DFT results

Compound	Symmetry	Case	Theory	Remark	Result
Sr₇GeN₆	Pbcn	Sm_Sr, site 8d at 0.2 0.39 0.12, in equilibrium with the phases into which the crystal would decompose	r2SCAN with HSE06 band edges	-	formation energy for E_F in the middle of the band gap 0.10 eV
wolframite-type MgMoO₄	-	V_O, site 4g at 0.28 0.39 0.06	r2SCAN with HSE06 band edges	further charges may be stable	transition level ε(2+/+) measured from the VBM 2.86 eV; transition level ε(2+/+) measured down from the CBM 1.09 eV; transition level ε(+/0) measured from the VBM 3.55 eV; transition level ε(+/0) measured down from the CBM 0.40 eV
diamond (C)	-	(Al_C + As_C) complex	HSE	shallow levels aren't counted	most positive stable charge state 2 e; minimum stable defect charge q 0 e
YAB (YAl₃(BO₃)₄)	-	(01-12) face, top layer O, then YBO (out of YAlB₂O₂) and O, from the bulk band edges	r²SCAN	-	ionization potential 7.44 eV
Sr2BN2F	Pnma	N on B's site	r2SCAN with HSE06 band edges	-	FWHM at 300 K of the luminescence from electron capture by a centre of charge +1 0.88 eV
L-SbOF	Pnma	(102) surface, ending in half a plane of Sb over F (out of OF), O and Sb, from the bulk band edges	r2SCAN+rVV10	-	electron affinity (EA) 1.84 eV
AgAl₃As₂Se₂	P-4m2	(1 1 4) face, top layer AgAl₃As₂Se₂, then AgAl₃As₂Se₂	r²SCAN	-	surface energy σ 0.61 J/m^2
kesterite Ag₂ZnSiSe₄	-	Zn_Si, in the growth that favours it most	r2SCAN with HSE06 band edges	further charges may be stable	E_f(q = +1, E_F = E_VBM) 2.04 eV; E_f(q = -1, E_F = E_VBM) 1.97 eV; E_f(q = -2, E_F = E_VBM) 3.06 eV
CuRuF₆	P-1	(1 0 -1) face, top layer half a layer of F, then 2 F and CuRu	r²SCAN	-	site-projected magnetic moment of the outermost Ru atoms 1.16 Bohr magnetons; site-projected magnetic moment of the outermost Cu atoms 0.66 Bohr magnetons
PbFCl-type SrClF	-	V_Sr	HSE	-	transition level ε(2+/0) measured from the VBM 0.81 eV; transition level ε(2+/0) measured down from the CBM 6.55 eV; transition level ε(0/2-) measured from the VBM 1.82 eV; transition level ε(0/2-) measured down from the CBM 5.55 eV
YSc₅In₆	Immm	(0 1 1) face, top layer half a layer of Y, then In	r²SCAN	-	site-projected magnetic moment of the outermost Sc atoms 0.47 Bohr magnetons
Y2Cr2Si2C	C2/m	(100) surface, ending in Si over Cr	r²SCAN	-	work function Φ 4.37 eV